Calculated properties

Ta-terminated CuAl2-type Ta2Si(110) with a flat, clean surface, cut with its top layer 0.75 Å above the next (Si) layer, primitive surface cell | DFT (r2SCAN) (remark: not checked against measurements; a lower electronic state was found but not used) | fraction of electrons reflected into another band 0.11
the gas-phase dissociative ionization e⁻ + CuCl(OH) → CuCl⁺ + OH + 2 e⁻ | CCSD(T)//ωB97X-D3(BJ) (remark: not checked against measurements) | thermochemical threshold energy at 0 K 12.61 eV
Pt_W in a-WN, averaged over the different sites | DFT (r2SCAN) (remark: not checked against measurements; a learned potential made the glass; some hops differ from the host atom's; some hops don't start from their lowest state; sites were chosen for an easy hop of the host's atom) | binding energy to a neighbouring W vacancy (positive if they attract) -0.08 eV
gas-phase DEA reaction RuCl(NH2) + e⁻ → Ru(NH2) + Cl⁻ | r2SCAN-D4//ωB97X-D3(BJ) (remark: not checked against measurements) | thermochemical threshold energy at 0 K 0.69 eV
SiH3⁺ + BH2 + 2e⁻ fragmentation channel of gas-phase BH2(SiH3) under electron impact | ωB97M-V//ωB97X-D3(BJ) (remark: not checked against measurements) | thermochemical threshold energy at 0 K 11.69 eV
an O vacancy near the interface of Al2O3 on Si(001), 2.8 Å into the amorphous Al2O3 from interface 1, the upper (001) face of Si against Al2O3, at a site bonded to 3 Al, Fermi level at the VBM of Si, against O2 molecules | hybrid DFT (HSE06) (remark: one site in one model; a nearby site is lower; a lower state of another sort isn't counted; a lower structure may be missing; not checked against measurements) | formation energy (charge +2) 4.82 eV
near-interface regular oxygen atom, a-HfO2 on a-InGaZn4O7, 1.8 Å into the amorphous InGaZn4O7 from interface 1, total charge +1, reaction: O-H → H on another O, sought towards the channel's middle | HISS (remark: one path at one site in one model; not checked against measurements) | forward barrier 0.40 eV | reverse barrier 0.14 eV | reaction energy (final less initial state) 0.26 eV
hydroxylated α-Al2O3(0001) surface with 15.3 bridging OH groups per nm², surface O atom (bonded to 2 Al, and to Ga of the adsorbate; accepting an H bond from O; level with the adsorbate-free surface's top heavy atom) beside the adsorbed product of the step O-H* + GaMe3 → O-GaMe2* + CH4, θ = 0.73 nm⁻² | r2SCAN+rVV10 (remark: the product may have lower forms) | shortest bond length O-Al 1.80 Å | longest bond length O-Al 1.90 Å | bond length O-Ga (to the adsorbate) 1.87 Å | hydrogen-bond length from H to its acceptor (accepted from O) 2.19 Å
otherwise H-covered 4H-SiC(000-1) with bilayer steps, reaction Si2H6(g) → SiH3* + SiH3* (dissociative adsorption; SiH3 goes to the C atom and SiH3 to the Si atom) at an atom of a step's edge and a top atom bonded to it (bare Si and bare C), 2.62 nm² cell | rev-vdW-DF2//r2SCAN+rVV10 (remark: not checked against measurements) | adsorption energy before reaction (negative if bound) -0.54 eV | reaction energy (from the separated reactants to the product, at the best site found) -2.87 eV
polar orthorhombic (Pca21) HfO2 with Y on 6.25% of the cation sites and compensating vacancies on 1.56% of the O sites, (001) film at 0% biaxial strain, one quasi-random Hf30Y2O63 cell | DFT (r2SCAN) (remark: not checked against measurements) | mean static permittivity (at fixed strain) 21.7 | static permittivity normal to the film (at fixed strain) 22.7 | mean optical permittivity 4.64 | static permittivity along the long axis a (at fixed strain) 19.1 | static permittivity along b (at fixed strain) 23.2 | static permittivity along the polar axis c (at fixed strain) 22.7
Gd,Ti-codoped polar orthorhombic (Pca2_1) HfO2 with Gd on 12.5% and Ti on 6.25% of the cation sites and compensating vacancies on 3.12% of the O sites, 0 GPa, Hf26Gd4Ti2O62 quasirandom supercell, single configuration, single domain, 1-axis on the long axis, 3-axis on the polarization vector as defined from cubic fluorite | DFT (PBEsol) (remark: not checked against measurements; the polar phase is strongly distorted) | piezoelectric constant e33 -0.65 C/m² | piezoelectric constant e31 -0.60 C/m² | piezoelectric constant e32 -0.56 C/m² | piezoelectric constant e15 0.05 C/m² | piezoelectric constant e24 0.70 C/m²
cubic indium sesquioxide, Zn interstitial, +2 charge state, 1 × 10²⁰ defects per cm³, excluding phonon scattering by free carriers | PBEsol (partly with r2SCAN force constants) + T-matrix and Boltzmann transport (remark: the same calculation in r2SCAN missed its lab check on dopants that give free carriers; the defect's scattering is probably a little low) | reduction of the lattice thermal conductivity at 300 K 34 % | added thermal resistivity at 300 K 39 m K/kW
a free-standing (010) film of 6 cation layers cut from polar orthorhombic (Pca21) HfO2, polar axis c, with 1 HF taken up on each face per 26 Å² cell | r2SCAN+rVV10 (remark: not checked against measurements) | mean bond length of OH bound to 2 cations (at the surface) 2.09 Å | mean Bader charge of OH bound to 2 cations (at the surface) -0.64 e
the gas-phase addition MoOCl4 + N2H4 → Mo(NH2NH)(OH)Cl4 | PBE0-D3(BJ)//ωB97X-D3(BJ) (remark: not checked against measurements) | activation enthalpy at 298 K (from separated reactants, singlet path) 33.3 kJ/mol
MFM capacitor at V = 0 (film: Pca21 Hf0.5Zr0.5O2 (111), both electrodes: Ru (0001)), 6 cation planes thick, ordered alloy, hcp Ru strained to fit the film, abrupt single-domain model, polarization counted from cubic fluorite, with 1/2 O removed and 1/2 N added for each outermost cation at its top interface, polarized away from the top interface | LDA on r2SCAN+rVV10 geometries (remark: not checked against measurements) | shift of the top interface's electron barrier from the stoichiometric interface's -0.11 eV
splitting of adsorbed SiHCl3 into adsorbed SiHCl2 and one chlorine adatom on the silicon-terminated (210) face of HfSi (axis lengths b < c < a) | rev-vdW-DF2 (remark: the barrier may be too low, as DFT didn't follow the whole path; it probably has a faster way to split) | Si-Cl distance in the transition state (breaking bond) 2.90 Å | magnitude of the transition state's imaginary frequency (rigid slab) 33 cm-1 | net Bader charge on the adsorbate in the transition state -1.18 e | zero-point correction to the forward barrier 0.01 eV
breaking of the Si-O bond of Si(CH3)3-OSi(CH3)3 by acid hydrolysis with H3O⁺ as the aqueous etchant, direct reaction in 1 M etchant without forming an adduct, 3 extra explicit solvent waters | LC-ωPBE-D3(BJ)/SMD//B3LYP-D4 (remark: this method missed its lab check; a structure keeps a stray imaginary mode; probably too high, as the hydronium must stay beside the bond) | Gibbs energy of the transition state relative to the separated reactants (Si-O forms and Si-O breaks, 25 °C) 88.4 kJ/mol
cesium copper selenide Cs3Cu8Se6 (C2/m), r²SCAN geometry, b < c < a setting | r2SCAN + Boltzmann transport with a constant mean free path (remark: this method missed its lab check; the mean Hall coefficient's sign depends on the scattering that is assumed; the bands' parts of the mean Hall coefficient nearly cancel, so unequal scattering could change even its sign; so anisotropic that a polycrystal's value can lie far from the mean) | ordinary weak-field Hall coefficient at 295 K (negative if electron-like) (averaged over directions) 1.78 ×10⁻¹⁰ m³/C
substitutional H on an O site (H_O) in low-density amorphous InGaZnO4 (4.75 g/cm³), mean value over the sites | r2SCAN + transition-state theory (remark: a learned potential made the glass; not checked against measurements) | log10 of the lowest-barrier hop's rate per second (charge +1, from H on metal to a hydroxyl, at 100 °C) -1.2 | log10 of the lowest-barrier hop's rate per second (charge +1, from H on metal to a hydroxyl, at 250 °C) 2.9 | log10 of the lowest-barrier hop's rate per second (charge +1, from H on metal to a hydroxyl, at 400 °C) 5.3
a-Si2N2O with coverages of 1.7 nm⁻² for NH2, 3.4 nm⁻² for OH and 3.4 nm⁻² for NH, etch step (*NH)(*O)SiF2 + HF(g) + HF(g) → (*O)SiF3···*NH2 + HF(g) (HF adding across the Si-N back bond, with a second HF as the proton's relay; once the site has reacted with 1 HF), at the Si initially coordinated to two F (1.58, 1.60 Å), one O (1.62 Å) and one N (1.68 Å), 1.18 nm² surface cell | RPBE//r2SCAN+rVV10 (remark: r2SCAN+rVV10 missed its lab check on barriers; a higher saddle may lie on the way; its edge-sharing tetrahedra may be unusually reactive; one patch of a glass that a learned potential made; one site of one small amorphous model; the surface is metastable, as it has a lower form) | activation barrier (from the adsorbed state) 0.96 eV | transition-state energy (relative to the separated reactants) 0.37 eV | reverse barrier (from the adsorbed products) 0.47 eV | overall barrier (largest rise from any state to a later one, desorption included) 0.96 eV
Pb2ZrTiO6 (lead zirconate titanate 50/50) (R3m), Ru at the Ti position, μ_i = μ_i(pure element) for every species | hybrid DFT (HSE06) (remark: a hybrid suits this metal reservoir poorly; not checked against measurements) | formation energy with Fermi level at valence band top (charge -1) 8.92 eV | formation energy with Fermi level at valence band top (charge -2) 11.67 eV | formation energy with Fermi level at valence band top (charge -4) 19.38 eV
the gas-phase reaction HfI4 + cyclo[CH2SiH2CH2SiH2] → Hf(CH2SiH2CH2SiH2I)I3, second reactant: a molecular model of a carbosilane ring of two Si; surface modeled: a low-k organosilicate | ωB97X-D3(BJ) (remark: the new group bends back onto the metal, which a surface may not allow; the bond is only partly broken in the product) | reaction entropy at 298 K and 1 bar -158.0 J/(mol K) | zero-point contribution to the reaction enthalpy 3.6 kJ/mol
amorphous In-Ga-Zn oxide (In:Ga:Zn = 2:1:1), O atom (bonded to 3 Ga; 2.00 Å from the defect) at interstitial H (charge +1; as a hydroxyl; nearest metals In at 2.6 Å, Ga at 2.6 Å, In at 2.7 Å, Ga at 2.8 Å and In at 2.8 Å) | DFT (r2SCAN) (remark: not checked against measurements; a learned potential made the glass; without the cell's charged background, about 0.2 eV higher per unit of positive charge; with the core hole its sign may differ) | initial-state O 1s binding-energy shift (relative to its element's mean in the defect-free film) 0.35 eV | initial-state O 1s binding-energy shift (relative to the same atom without the defect) 0.23 eV
alpha-gallium(III) nitride, Ru interstitial | DFT (r2SCAN) | distance from the Ru atom to its nearest neighbour, N (charge +3) 2.11 Å | distance from the Ru atom to its nearest neighbour, N (charge +2) 2.20 Å | distance from the Ru atom to its nearest neighbour, N (charge +1) 2.19 Å | distance from the Ru atom to its nearest neighbour, N (charge -1) 1.98 Å
gaseous Mo(NtBu)2Me2, name: bis(tert-butylimido)dimethylmolybdenum | r2SCAN-D4//ωB97X-D3(BJ) (remark: not checked against measurements) | vertical ionization energy 7.79 eV | adiabatic ionization energy 7.37 eV | vertical electron affinity 0.08 eV | adiabatic electron affinity 0.72 eV | anion vertical detachment energy 1.19 eV
Ir(111), with a quarter layer of O in fcc hollows (2×2), Ta atom (bonded to 5 Cl, and to O of the surface) of intact adsorbed TaCl5, coverage 0.98 per nm² | r2SCAN ΔSCF on r2SCAN+rVV10 geometries (remark: not checked against measurements; at best metastable, as a reacted form is lower; a bond of the surface opens; less sure for a transition metal in a compound) | core-level Ta 4f7/2 binding-energy shift (relative to Ta bonded to 5 Cl in gaseous TaCl5, after adding the adsorbate-free surface's work function) -3.23 eV | initial-state part of the Ta 4f7/2 shift (relative to Ta bonded to 5 Cl in gaseous TaCl5, after adding the adsorbate-free surface's work function) -0.99 eV | final-state (screening) part of the Ta 4f7/2 shift (relative to Ta bonded to 5 Cl in gaseous TaCl5, after adding the adsorbate-free surface's work function) -2.24 eV
thermal ALD of Mo on Mo(110) using Mo(PhMe)2 followed by N2O, doses: 10 Pa for 2 s then 100 Pa for 10 s, with 5 s purges | a mean-field microkinetic model on r2SCAN+rVV10//rev-vdW-DF2 (worse than guessing on published processes) (remark: this model missed its lab check; depends on steps whose barriers are unknown; the model has no sink for the precursor's carbon, so any that stays limits growth; no sign that the precursor is stable; saturation is unsure, as dense layers rebuild the surface) | highest temperature of the ALD window (scanned from 50 to 400 °C) 400 °C
gas-phase dissociative ionization e⁻ + TeH(NEtMe) → TeH + NEtMe⁺ (rearranged) + 2 e⁻ | r2SCAN-D4//ωB97X-D3(BJ) (remark: not checked against measurements) | thermochemical threshold energy at 0 K 6.79 eV
the reaction SiI* → I* + Si* on Si-terminated MnP-type RhSi(011) (axes b < a < c) | harmonic transition-state theory on r2SCAN+rVV10//rev-vdW-DF2 (remark: the same calculation in rev-vdW-DF2 missed its lab check on barriers) | log10 of the forward rate constant in s⁻¹ (200 °C) 10.4 | log10 of the forward rate constant in s⁻¹ (300 °C) 10.7 | log10 of the forward rate constant in s⁻¹ (400 °C) 11.0 | log10 of the backward rate constant in s⁻¹ (300 °C, per site at unit coverages) 8.0
amorphous In-Ga-Zn oxide (In:Ga:Zn = 5:1:3), O atom (bonded to 4 In; 3.23 Å from the defect) at interstitial H (charge +1; as a hydroxyl; nearest metals In at 2.5 Å, In at 2.7 Å, Zn at 2.8 Å, In at 2.9 Å and In at 3.0 Å) | DFT (r2SCAN) (remark: not checked against measurements; a learned potential made the glass; without the cell's charged background, about 0.2 eV higher per unit of positive charge; with the core hole its sign may differ) | initial-state O 1s binding-energy shift (relative to its element's mean in the defect-free film) 0.35 eV | initial-state O 1s binding-energy shift (relative to the same atom without the defect) 0.10 eV
α-quartz SiO2 (P3221), Cr on Si's site | DD-RSH-CAM | distance from the Cr atom to its nearest neighbour, O (charge +2) 1.59 Å | displacement of the Cr atom from the lattice site (charge +2) 0.01 Å | distance from the Cr atom to its nearest neighbour, O (charge +1) 1.64 Å | displacement of the Cr atom from the lattice site (charge +1) 0.04 Å | distance from the Cr atom to its nearest neighbour, O (charge 0) 1.72 Å | displacement of the Cr atom from the lattice site (charge 0) 0.06 Å
diamond cubic elemental silicon, native Si interstitial, charge state -1, C_2v symmetry | DFT (r2SCAN) | bond length Si-Si (the shortest at the defect, 64-site cell, one k-point) 2.261 Å | net spin moment 1 μB